At the DFT (PBEsol) level, AlSi2O6 (space group No. 21) shows an electronic density of states near the Fermi level (within about 0.4 eV) of 0.604 states/eV per atom.
According to HISS, the (11-20) surface of InAl3PAs3 (space group R3m) (8.1 Å film) has an ionization energy of 6.12 eV.
Experiment gives KMnCl3 (phase not stated) a formation enthalpy of -223.4 kcal/mol, or -1.938 eV/atom (298 K, solution calorimetry). At the DFT (r2SCAN) level, KMnCl3 (space group No. 127) (remark: not the ground state) shows a formation enthalpy of -1.88 eV atom⁻¹.
At the GW (G0W0@r²SCAN) level, neutral antisite Nb on the Sc sublattice in Sc2AlNbO7 (space group No. 8) (33-site supercell) shows a theoretical largest Eg near the Fermi energy of 3.864 eV and a theoretical HOMO-LUMO gap of 2.068 eV.
According to hybrid DFT (HSE06), the neutral O vacancy (site 2 of 3) in CaCoS2O8 (space group No. 12) (36-site supercell) has a theoretical largest Eg near the Fermi energy of 4.752 eV, a theoretical HOMO-LUMO gap of 4.752 eV, a cell spin magnetic moment of 9 μB and a highest spin moment of any atom of 2.705 μB.
At the r²SCAN+D3(BJ)-ATM+SOC level, the (110) surface of CaCuAs (space group I41md) (4.3 Å film) (remark: doubtful: it includes the strain energy of another functional's geometry) shows a surface formation energy of 1.04 J m⁻².
According to DFT (PBEsol), a (110)-oriented film of BaCd (around 9 angstroms thick, outermost barium swapped out for calcium) has an average distance from each atom to its closest neighbor of 3.377 Å, a thickness t measured between outermost atomic centres of 5.486 Å and a nearest-neighbour distance from a substitution site to the rest of the slab of 3.315 Å.
At the DFT (r2SCAN) level, B4C (space group No. 8) shows a unit cell dimension a of 10.09 Å, a b of 11.19 Å and a c lattice constant of 8.751 Å.
At the rVV10 level, Hf2ZrPdNiCuAl3 (space group No. 6) (remark: doubtful: it includes the strain energy of another functional's geometry) shows a ΔE_mix vs. P-6 Zr3PdNiCuAl3 and P-6 Hf3PdNiCuAl3 of -0.637 meV atom⁻¹.
According to DFT (r2SCAN), SrNi2F6 (space group No. 162) (remark: doubtful) has an electron effective mass of 6.41 m_e.
According to DFT (PBEsol), the (100) surface plane of AgCu7 (space group No. 139) (film thickness 7.3 Å) (remark: doubtful) has a work function of 4.59 eV.
According to DFT (PBEsol), a (110)-oriented film of Cs2CrF6 (around 13 angstroms thick, outermost fluorine swapped out for chlorine) has a net spin moment of 0.22 Bohr magnetons per atom.
At the hybrid DFT (HSE06) level, substitutional Si on the Sb site in Rb2SnSb2 (space group No. 15) (site fraction 1/12) shows a unit cell dimension a of 10.82 Å, a b of 14.93 Å, a c lattice constant of 7.476 Å, an average distance from the dopant site to its 2 nearest neighbors of 2.659 Å and a per-atom volume change ΔV/V0 of -0.875 %.
At the DFT (PBEsol) level, the (010) surface plane of MgCd2SSe2 (space group No. 71) (film thickness 11.0 Å) shows an electron affinity of 4.65 eV.
According to HSE12, UCrC2 (space group No. 62) has an electronic density of states near the Fermi level (within about 0.4 eV) of 0.334 states/eV per atom.
At the MS-PBEl level, BaPd2AsBi (space group Fmmm) shows an electronic density of states near the Fermi level (within about 0.4 eV) of 0.435 states/eV per atom.
At the DFT (r2SCAN) level, the (001) surface plane of Ca8PN4 (space group No. 216) (film thickness 10.5 Å) shows a work function of 2.03 eV.
According to DFT (LDA), the (110) surface plane of CaZn (space group No. 221) (film thickness 10.2 Å) has a work function of 3.25 eV.
At the BEEF-vdW level, the (010) surface plane of In2Al2PSb3 (space group No. 8) (film thickness 6.6 Å) shows an ionization energy of 5.18 eV.
At the DFT (r2SCAN) level, the neutral Pt vacancy in TiTcPtAl (space group No. 216) (32-site supercell) shows a theoretical HOMO-LUMO gap of 0.000 eV.
According to DFT (LDA), neutral antisite Co on the Ni sublattice in ScCo2NiC (space group No. 123) (30-atom simulation cell, with respect to the elemental phases) (remark: doubtful: it includes the strain energy of another functional's geometry) has a ΔEf of -0.10 eV.
At the DFT (PBEsol) level, CsNa2CuO2 (space group No. 69) (remark: doubtful: it relaxed to a cell whose proportions differ from the given one's by over 8%) shows an absorption edge at α = 10 μm⁻¹ of 3.051 eV, a reflectance at 589 nm of 15.30 %, a n at 589 nm of 2.285, an extinction coefficient at 589 nm of 0.003, a n at 193 nm of 1.448 and an extinction coefficient at 193 nm of 1.150.
According to DFT (PBEsol), a (10-10) film of HfNbCSn (about 8 Å thick, with Ge for the outermost Sn) has an average distance from each atom to its closest neighbor of 2.321 Å, a thickness t measured between outermost atomic centres of 7.209 Å and a nearest-neighbour distance from a substitution site to the rest of the slab of 2.704 Å.
At the DFT (r2SCAN) level, substitutional Ni on the Te site in TeO2 (space group No. 19) (x_Ni = 25%) shows an average distance from the dopant site to its 4 nearest neighbors of 2.025 Å and a per-atom volume change ΔV/V0 of -18.26 %.
At the DFT (PBEsol) level, Ta3Nb3In2 (space group No. 107) shows an electronic density of states near the Fermi level (within about 0.4 eV) of 0.628 states/eV per atom, a Hill shear modulus of 71.50 GPa, a Hill-averaged Young's modulus of 187.1 GPa, a highest Γ-point phonon frequency of the simulation cell of 211.5 cm-1, a ΔE_mix vs. P4/mmm Ta3In and P4/mmm Nb3In of -9.412 meV atom⁻¹ and a Poisson's ratio from the Hill-averaged bulk and shear moduli of 0.308.
According to hybrid DFT (HSE06), ScCo2Mg (space group No. 63) has an electronic density of states near the Fermi level (within about 0.4 eV) of 0.427 states/eV per atom.
At the rev-vdW-DF2 level, P substituting for O in Lu5Sn3O (space group Fmmm) (1 in 4) shows an electronic density of states near the Fermi level (within about 0.4 eV) of 0.611 states/eV per atom.
According to r²SCAN+SOC, the neutral Ga vacancy in Sc4Rh2PtGa (space group No. 166) (32-site supercell) has an electronic density of states near the Fermi level (within about 0.4 eV) of 0.505 states/eV per atom.
According to MACE-MPA-0 (machine-learned potential), Zr2TiSnO8 (space group C222) has a formation enthalpy of -2.96 eV atom⁻¹.
According to optB88-vdW, substitutional Te on the P site in HfTiAsP (space group No. 186) (site fraction 1/8) has an electronic density of states near the Fermi level (within about 0.4 eV) of 0.400 states/eV per atom.
At the r²SCAN+rVV10 level, a nanosheet of CrGaSe3 (space group No. 11) (1L) shows a directionally averaged hole effective mass (harmonic mean) of 0.478 m_e and a highest spin moment of any atom of 3.045 μB.
At the DFT (r2SCAN) level, LaSbP2 (space group Cm) shows a formation enthalpy of -0.87 eV atom⁻¹.